Computed values

Compound; Space group; System; Functional; Remark; net spin within the atom's Voronoi cell [electrons]
diamond cubic Si; Fd-3m; Au on Si's site next to N on Si's site, charge 0, spin 1, about C3v symmetry, nucleus: Au with 3 Si at 2.41 Å, part of the defect and with the most spin; DD-PBE0 on HSE06 geometries; the ground state is unsure; 0.369
4H-SiC; -; Fe in an interstitial position (Fe_i), 4H polytype, charge 0, spin 1, about C3v symmetry, nucleus: Si with 4 C at 1.87 to 1.94 Å and 1 Fe at 2.33 Å, 2.33 Å from the atom with the most spin, mean of 3 alike; r2SCAN on HSE06 geometries; -; 0.003